Crystal; Symmetry; Functional; Net magnetic moment [μB per atom]
YSeCl; Pmmn, No. 59; vdW-DF-cx; 0.00
Na₅SiP₃; C2/m, No. 12; DFT (r2SCAN); 0.00
Sn(SO4)I2; P4/nmm; r2SCAN+rVV10; 0.00
PtBe₂; I4/mmm, No. 139; DFT (PBE); 0.00
Cs₂CaSnH₆; P4mm, No. 99; DFT (r2SCAN); 0.00
RbNaZnTe₂; C2/m, No. 12; r2SCAN+rVV10; 0.00
CdSbS₂Br; C2/m, No. 12; r2SCAN+D4; 0.00
KOCN; R-3m; DFT (r2SCAN); 0.00
Zr2CoCu; Fm-3m; DFT (r2SCAN); 0.09
RuGaAl; P4/nmm, No. 129; r2SCAN+rVV10; 0.00
Hg3TeF6; P1; rev-vdW-DF2; 0.00
LiZrPt₂; Fm3̄m, No. 225; DFT (r2SCAN); 0.00